Simulation summary

Si_Hf–Zr_Hf in hafnium oxide (HfO₂) (Pca2₁, #29) (charge -1, C1 symmetry, local vibrational mode: the only one, mainly a stretch of O-Si) was studied in r2SCAN (remark: its lab check passed, but had no case like this; may lie within the host's longitudinal optical band), where its Δω_harm (²⁸Si→³⁰Si at defect Si) equals -5.2 cm^-1 and its Δω_harm (¹⁶O → ¹⁸O at an O site 1.68 Å from the defect Si) equals -27.4 cm^-1.